DFT results

the reaction (CH3)2NNH2* → N(CH3)2* + NH2* on Ir(111) precovered with 7.8 Cl per nm², 1.03 nm² cell
functional: r2SCAN+rVV10//rev-vdW-DF2
remark: the same calculation in rev-vdW-DF2 missed its lab check on clean surfaces' barriers; the barrier may be too high, as the path starts above the reactants' lowest state; the saddle has no imaginary mode on a rigid slab; the layer rearranges into a higher form than its reference, and a lower one may exist; the search may have missed a lower arrangement of the layer; any barrier to entering the layer is left out
transition-state energy relative to the gas-phase reactant: 0.07 eV

the reaction Rh(EtCp)(chd)* → Rh(chd)* + (EtCp)* on Rh(111) precovered with 7.6 CO per nm², 1.57 nm² cell, chd: 1,3-cyclohexadiene
functional: optB88-vdW//rev-vdW-DF2
remark: the same calculation in rev-vdW-DF2 missed its lab check on clean surfaces' barriers; a lower path may have been missed; any barrier to entering the layer is left out; DFT didn't follow the whole path
transition-state energy relative to the gas-phase reactant: -1.86 eV

adsorbed CH3CH2OH → adsorbed CH3CH2O + adsorbed H on Ru(0001) bearing 3.1 Me-amd ligands per nm², 1.59 nm² cell, Me-amd: N,N'-dimethylacetamidinate
functional: r2SCAN+rVV10//rev-vdW-DF2
remark: the same calculation in rev-vdW-DF2 missed its lab check on clean surfaces' barriers; any barrier to entering the layer is left out
transition-state energy relative to the gas-phase reactant: 0.06 eV

the reaction Ru(dmbd)(CO)3* → Ru(CH3C(CH2)C(CH2)CH2)(CO)3* + H* on Al-terminated RuAl(100) precovered with 1.9 CH3CH(CH2)CH3 per nm², 1.61 nm² cell, dmbd: 2,3-dimethylbutadiene
functional: r2SCAN+rVV10//rev-vdW-DF2
remark: the same calculation in rev-vdW-DF2 missed its lab check on clean surfaces' barriers; any barrier to entering the layer is left out; DFT didn't follow the whole path
transition-state energy relative to the gas-phase reactant: -0.21 eV

H-elimination step Mo((CH3)3CN)2(N(CH3)2)2* → Mo((CH3)3CN)2(CH3NCH2)(N(CH3)2)* + H* on an Mo(110) surface carrying 14.3 Al atoms nm⁻², supercell area of 1.75 nm²
functional: RPBE//rev-vdW-DF2
transition-state energy relative to the gas-phase reactant: 2.31 eV
ΔΔE_TS (covered − clean, each vs. gas phase): 2.26 eV

surface reaction HCl(a) → Cl(a) + H(a) over Si-terminated TaSi2(10-12) precovered by Cl at 9.2 per nm², supercell area of 1.53 nm²
functional: optB88-vdW//rev-vdW-DF2
remark: the same calculation in rev-vdW-DF2 missed its lab check on clean surfaces' barriers; the layer has a lower arrangement that the search missed; the surface itself rearranges; the layer rearranges into a higher form than its reference, and a lower one may exist; may include a further rebuilding of the surface; the layer is metastable
transition-state energy relative to the gas-phase reactant: 1.13 eV
ΔΔE_TS (covered − clean, each vs. gas phase): 1.29 eV

the reaction Cu(hfac)(cod)* → Cu(cyclo[CH2CH2CHCHCH2CHCHCH])(hfac)* + H* on Al-terminated θ-CuAl2(001) precovered with 3.8 C2H5 per nm², 1.83 nm² cell, cod: 1,5-cyclooctadiene, hfac: hexafluoroacetylacetonate
functional: rev-vdW-DF2
remark: this method missed its lab check on clean surfaces' barriers; the surface itself rearranges; the layer rearranges into a higher form than its reference, and a lower one may exist
transition-state energy relative to the gas-phase reactant: -0.87 eV

reaction Al(CH3CH(CH2)CH3)3* → Al(CH3CH(CH2)CH3)2* + CH3CH(CH2)CH3* on Al/Ni-terminated NiAl(110) precovered with 1.2 iPr-dad per nm², 1.64 nm² cell, iPr-dad: 1,4-diisopropyl-1,4-diazabutadiene
functional: r2SCAN+rVV10//rev-vdW-DF2
remark: the same calculation in rev-vdW-DF2 missed its lab check on clean surfaces' barriers; any barrier to entering the layer is left out
transition-state energy relative to the gas-phase reactant: -0.83 eV